ωB97M-V//ωB97X-D3(BJ) run on the gas-phase dissociation SnO⁻ → Sn + O⁻ (remark: not checked against measurements; an atom's spin-orbit lowering may be too small) finished: 0 K dissociation energy = 4.42 eV
ωB97M-V//ωB97X-D3(BJ) run on gas-phase dissociation SnMeBr⁻ → SnBr⁻ + CH3 (remark: not checked against measurements) finished: 0 K dissociation energy = 2.23 eV